{"formula": "unsupported 6-cation-layer slab model of the rutile (P42/mnm) GeO2 (101) surface", "case": "bare", "xc": "r2SCAN+rVV10", "remark": "not checked against measurements", "ECoN in cation layer 1 from the surface (mean of both sides)": 4.1, "ECoN in cation layer 2 from the surface (mean of both sides)": 6.0, "ECoN in cation layer 3 from the surface (mean of both sides)": 6.0}